First-principles data

formula, system, method, result
[Bi(C2H5O7P2)(OH)(H2O)4]⁻ in aqueous solution, "distorted pentagonal bipyramidal, singlet, ligand bound by 2 phosphoryl O, protonated at alcohol O and phosphoryl O; ligand, in any protonation state: 1-hydroxyethane-1,1-diphosphonate", ωB97M-V/SMD//B3LYP-D4 with no outer waters, "Bi partial atomic charge (IAO) 1.72 e; intrinsic atomic orbital charge on the 1-hydroxyethane-1,1-diphosphonate ligand -2.33 e; partial charge on the hydroxide ligand from intrinsic atomic orbital analysis -0.61 e; mean IAO charge of the aqua ligands 0.05 e; partial charge on the most positive H atom from intrinsic atomic orbital analysis 0.425 e"
aqueous [BiCl2(H2O)6]⁺, "dodecahedral, singlet", ωB97M-V/SMD//B3LYP-D4 with no outer waters, Bi partial atomic charge (IAO) 1.58 e; average intrinsic atomic orbital (IAO) charge per Cl ligand -0.60 e; mean IAO charge of the aqua ligands 0.10 e; partial charge on the most positive H atom from intrinsic atomic orbital analysis 0.429 e